Computed values

* AsSe2 in C2/m, sheet, 5 layers: vdW-DF2 calculated band gap 0.62 eV
* cubic barium hexafluorostannate in Fm-3m: LDA calculated band gap 5.70 eV
* tetragonal AgSr4 in I4/m: HSE12s calculated band gap 0.00 eV
* Pb3CdSeTe3 in Cm, (010) surface, 6.6 Å film: LDA calculated band gap 0.57 eV
* (100)-oriented tetragonal MoV surface in P4/nmm, 12.2 Å thick film: HSE06 calculated band gap 0.00 eV
* (110)-oriented ThSi2-type yttrium disilicide surface, 13.8 Å thick film: HISS calculated band gap 0.00 eV [measured: bulk YSi2 (phase not stated): band gap 0 eV (metallic, no gap)]
* trigonal La3GeS2 in P-3m1: optB86b-vdW calculated band gap 0.00 eV
* Ta5Ru6Ni in Immm, (001) surface, 12.8 Å film: HSE06 calculated band gap 0.00 eV